Calculated properties

We ran r2SCAN+rVV10 on ordered MnTe1.5Se0.5 in Pm and found that its log moment slope with log volume is 0.49 and its hydrostatic bulk modulus is 33.4 GPa. We ran r2SCAN+U on Mg2O6TaW in R3 and found that its nearest neighbours (Ta–O) is 1.96 Å, its nearest neighbours (Mg–O) is 2.00 Å and its nearest neighbours (W–O) is 2.12 Å. When BaCaMoO6Sr in F-43m is calculated with r²SCAN, the electron density of states mass is 2.5 m_e, the effective density of conduction states at 300 K is 9.9e+19 per cm³, the distance to the next conduction band is 0.76 eV, the hole mass is 2.4 m_e, the hole density of states mass is 7.3 m_e and the effective density of valence states at 300 K is 4.9e+20 per cm³. When CaPd4 in Imma is calculated with r²SCAN, the mean Bader basin volume (Ca) is 11.6 Å³ and the mean Bader basin volume (Pd) is 18.3 Å³.